Q: What does PET-MAD, on structures that it relaxed and DFT didn't give for the (010) surface plane of HfCuGe (Pnma, orthorhombic) (remark: on (010), C next to Cu, Ge and Hf, O to Cu and Hf)?
A: The energy of CO's fragments side by side by a learned potential, which relaxed the structures is -2.95 eV.